DFT results

With transition-state theory on optB88-vdW//r2SCAN+rVV10 (no better than guessing on published processes), we obtain for the initial uptake of MoO2Cl2 after the inhibitor acetylacetone (enol) (100 Pa; a full layer wherever it stays) on WO3 (amorphous, OH: 4.1 nm⁻², W native oxide model) vs HfO2 (amorphous, OH: 6.7 nm⁻²) (precursor at 10 Pa) (remark: r2SCAN+rVV10 missed its lab check on sticking probabilities; first steps on ideal surfaces, not a film's selectivity; one patch of a glass that a learned potential made; the limits are for a further step that takes 1 s or no time; this approach missed its lab check on selectivity; uptake on HfO2 is rough; uptake on oxidised W is rough) a lower limit of the base-10 logarithm of the rate of uptake on oxidised W relative to that on HfO2 at 250 °C of 5.0 and an upper limit of log10 of the uptake rate on oxidised W over that on HfO2 at 250 °C of 6.8.